Task: estimate the r2SCAN meta-GGA result for the (010) surface of NaCaAsO4 (space group Pnma) (ending in half a plane of Na over O).
Answer: occupied surface-state energy referenced to the valence band top 0.61 eV and half the trace of the surface stress tensor (tensile positive) 0.2 N/m

Q: What does r2SCAN meta-GGA give for the (001) surface of GaNbO4 (space group C2/m) (ending in 2 O over Ga)?
A: The occupied surface-state energy referenced to the valence band top is 0.28 eV and the half the trace of the surface stress tensor (tensile positive) is 4.4 N/m.

Task: estimate the r2SCAN meta-GGA result for the (110) orthorhombic Al2BiLaO6 surface (space group Imm2) (top layer Bi0.5O1.5 (out of BiO2), then Al).
Answer: occupied surface-state energy referenced to the valence band top 0.28 eV and half the trace of the surface stress tensor (tensile positive) -1.3 N/m

Task: estimate the r2SCAN+U result for the (011) facet of orthorhombic MnSO4 (manganese(II) sulfate) (space group Cmcm) (top layer 2 O, then 2 O and S).
Answer: occupied surface-state energy referenced to the valence band top 0.38 eV, bulk CBM minus lowest unoccupied surface-state energy 0.44 eV and half the trace of the surface stress tensor (tensile positive) 0.9 N/m

Q: What does r2SCAN meta-GGA give for the (110) facet of orthorhombic Li2GeO3 (lithium metagermanate) (space group Cmc21) (top layer LiO, then LiGeO)?
A: The occupied surface-state energy referenced to the valence band top is 0.43 eV and the half the trace of the surface stress tensor (tensile positive) is 0.0 N/m.

Q: What does r2SCAN meta-GGA give for the (11-20) hexagonal NbPr3O4Cl6 surface (space group P63/m) (top layer Cl (out of OCl), then Cl, Cl, Cl (out of PrCl), Pr (out of PrCl), Pr, O (out of OCl) and OCl) (remark: 4f levels left out)?
A: The occupied surface-state energy referenced to the valence band top is 0.34 eV and the half the trace of the surface stress tensor (tensile positive) is 0.8 N/m.

Q: What does r2SCAN meta-GGA give for the (010) monoclinic double perovskite NbInSr2O6 surface (top layer O, then O)?
A: The occupied surface-state energy referenced to the valence band top is 0.61 eV, the bulk CBM minus lowest unoccupied surface-state energy is 1.10 eV and the half the trace of the surface stress tensor (tensile positive) is -0.2 N/m.

Q: What does r2SCAN+rVV10 give for the (130) surface of Ba2BiAlS5 (space group Cmc21) (ending in S over 2 S and S)?
A: The occupied surface-state energy referenced to the valence band top is 0.44 eV and the half the trace of the surface stress tensor (tensile positive) is 0.0 N/m.

Q: What does r2SCAN meta-GGA give for the (100) surface of MnPt3O6 (space group Cmmm) (ending in half a plane of Pt over 2 O)?
A: The occupied surface-state energy referenced to the valence band top is 0.21 eV and the half the trace of the surface stress tensor (tensile positive) is -0.4 N/m.

Task: estimate the r2SCAN+rVV10 result for the (100) orthorhombic AlLaBa2Te5 surface (space group Cmc21) (top layer AlLaBa2Te5, then AlLaBa2Te5).
Answer: occupied surface-state energy referenced to the valence band top 0.15 eV and half the trace of the surface stress tensor (tensile positive) 0.2 N/m

Q: What does r2SCAN meta-GGA give for the (11-20) surface of MgAl2O4 (space group P3m1) (ending in half a plane of AlO2 over MgAlO2)?
A: The occupied surface-state energy referenced to the valence band top is 0.72 eV, the bulk CBM minus lowest unoccupied surface-state energy is 1.61 eV and the half the trace of the surface stress tensor (tensile positive) is 0.9 N/m.

Task: estimate the r2SCAN meta-GGA result for the (010) monoclinic Sr2P2S6 surface (space group P21/c) (top layer S, then S).
Answer: occupied surface-state energy referenced to the valence band top 0.25 eV and half the trace of the surface stress tensor (tensile positive) 0.0 N/m

Task: estimate the r2SCAN+rVV10 result for the (103) orthorhombic InBiS3 surface (space group Pnma) (top layer BiS, then S, 3 S, InS and BiIn).
Answer: occupied surface-state energy referenced to the valence band top 0.18 eV, bulk CBM minus lowest unoccupied surface-state energy 0.80 eV and half the trace of the surface stress tensor (tensile positive) 0.2 N/m

Task: estimate the r2SCAN meta-GGA result for the (10-14) surface of BaAl2O(BO3)2 (space group R32) (ending in AlO over O).
Answer: occupied surface-state energy referenced to the valence band top 0.51 eV, bulk CBM minus lowest unoccupied surface-state energy 0.42 eV and half the trace of the surface stress tensor (tensile positive) 0.1 N/m

Q: What does r2SCAN+U give for the (100) facet of orthorhombic RbVO(PO4) (rubidium vanadyl phosphate) (space group P212121) (top layer O, then 2 O)?
A: The occupied surface-state energy referenced to the valence band top is 0.17 eV, the bulk CBM minus lowest unoccupied surface-state energy is 0.26 eV and the half the trace of the surface stress tensor (tensile positive) is -0.1 N/m.

Task: estimate the r2SCAN+rVV10 result for the (101) orthorhombic HgBa2S3 surface (space group Pnma) (top layer Hg, then 2 S).
Answer: occupied surface-state energy referenced to the valence band top 0.26 eV and half the trace of the surface stress tensor (tensile positive) 0.6 N/m

Q: What does r2SCAN meta-GGA give for the (11-2) monoclinic Be2KB3O7 surface (space group C2/c) (top layer KBeO, then Be)?
A: The occupied surface-state energy referenced to the valence band top is 1.63 eV, the bulk CBM minus lowest unoccupied surface-state energy is 0.29 eV and the half the trace of the surface stress tensor (tensile positive) is -0.2 N/m.

Q: What does r2SCAN meta-GGA give for the (001) clinoenstatite-type magnesium metagermanate surface (top layer O, then 2 O)?
A: The occupied surface-state energy referenced to the valence band top is 0.55 eV and the half the trace of the surface stress tensor (tensile positive) is 1.7 N/m.

Q: What does r2SCAN meta-GGA give for the (0001) hexagonal Sr3CoC3N3 surface (space group P63/m) (top layer Sr3CoC3N3, then Sr3CoC3N3)?
A: The occupied surface-state energy referenced to the valence band top is 0.53 eV, the bulk CBM minus lowest unoccupied surface-state energy is 0.13 eV and the half the trace of the surface stress tensor (tensile positive) is 1.0 N/m.

Q: What does r2SCAN meta-GGA give for the (102) tetragonal Sc2Sr3O5Te surface (space group P4/mmm) (top layer half a plane of Sr, then O)?
A: The occupied surface-state energy referenced to the valence band top is 0.52 eV, the bulk CBM minus lowest unoccupied surface-state energy is 0.55 eV and the half the trace of the surface stress tensor (tensile positive) is 1.2 N/m.

Q: What does r2SCAN meta-GGA give for the (101) facet of tetragonal ZrGeO4 (zirconium germanate) (space group I41/amd) (top layer Zr, then 2 O)?
A: The occupied surface-state energy referenced to the valence band top is 0.73 eV, the bulk CBM minus lowest unoccupied surface-state energy is 0.18 eV and the half the trace of the surface stress tensor (tensile positive) is -0.6 N/m.

Q: What does r2SCAN meta-GGA give for the (1-10) triclinic ZrNa2Ge2O7 surface (space group P-1) (top layer O, then O and Na)?
A: The occupied surface-state energy referenced to the valence band top is 0.76 eV and the half the trace of the surface stress tensor (tensile positive) is 1.2 N/m.

Task: estimate the r2SCAN meta-GGA result for the (100) surface of Gd2Ti4O11 (space group C2/c) (ending in O over Gd).
Answer: occupied surface-state energy referenced to the valence band top 0.34 eV and half the trace of the surface stress tensor (tensile positive) -0.5 N/m

Q: What does r2SCAN meta-GGA give for the (100) monoclinic SnYF7 surface (space group P21) (top layer F, then F and F)?
A: The occupied surface-state energy referenced to the valence band top is 1.09 eV and the half the trace of the surface stress tensor (tensile positive) is 1.5 N/m.